First-principles data

In2TeSe, freestanding sheet, uniaxially strained in-plane by +2%, normal to a shortest lattice vector / DFT (LDA) (remark: doubtful) / valence band maximum below the vacuum level: 5.4 eV
WMoSe4 (tungsten molybdenum selenide), freestanding sheet, in-plane strain: +2%, biaxial / DFT-HSE06 / valence band maximum below the vacuum level: 5.7 eV